| compound | space group | method | result |
|---|---|---|---|
| NaBaB₅O₉ | P2₁/c | r²SCAN | energy separation ΔE to the next valence band 0.00 eV |
| Ba4SrSn3O12 | Im-3m | r²SCAN | reflectance at 450 nm 8 %; reflectance at 550 nm 6 %; reflectance at 633 nm 5 %; reflectance at 650 nm 5 % |
| Sc2ZrF11 | Ibam | r²SCAN shifted to the HSE06 gap | zero-frequency electronic refractive index 1.63; optical permittivity ε_opt 2.66; optical constant n at 589 nm 1.70; long-wavelength birefringence 0.289; Δn at 589 nm 0.421; Abbe number (νd) 7.8 |
| Tl2PuCl6 | C2/m | r²SCAN+U | shortest Pu–Cl bond length 2.59 Å; shortest Tl–Cl bond length 3.24 Å |